| Formula | Space group | Case | Theory | Remark | Result |
|---|---|---|---|---|---|
| Au2Pb | Fd-3m | +2.4% biaxial strain in the (110) plane | SevenNet-0 (machine-learned potential) | without LO-TO splitting | maximum zone-center phonon frequency (no LO-TO splitting) 147 cm-1 |
| trigonal Hf2TiNb3N6 (hafnium titanium niobium nitride) | P3m1 | - | LDA | - | a-axis lattice constant 3.090 Å; lattice constant c 15.11 Å; mass density 10.20 g/cm³; mean nearest-neighbor separation 2.171 Å; smallest first-neighbour distance of niobium 2.184 Å; maximum first-shell Nb–neighbour separation r_max 2.215 Å |
| tetragonal CdHgI4 (cadmium mercury iodide) | P-4m2 | -2.25% biaxial strain in the (001) plane, other dimensions held | PBE+D3(BJ) | - | lowest optical phonon frequency at Γ (imaginary shown as negative) 11.92 cm-1 |
| galena (lead sulfide) | - | +1% biaxial strain in the (001) plane, other dimensions held | PBE | - | mean nearest-neighbor separation 3.004 Å; smallest first-neighbour distance of sulfur 3.004 Å; maximum first-shell S–neighbour separation r_max 3.034 Å |
| monoclinic BF2NaO3Zn2 | C2 | at 5 GPa | r2SCAN | - | computed minimum direct band gap 4.524 eV |
| monoclinic HfPtS2Se2 | Pm | +6.75% shear strain between [010] and [100] | PBE | doubtful | average electron effective mass 0.52 m0 |
| tetragonal Bi2CdGe | P-4m2 | - | PET-MAD-S 1.6 (machine-learned potential) | - | mean atomic volume 29.1 Å³/atom |
| monoclinic Ge3Si2Sn | Cc | - | PBEsol | - | computed E_g 0.35 eV |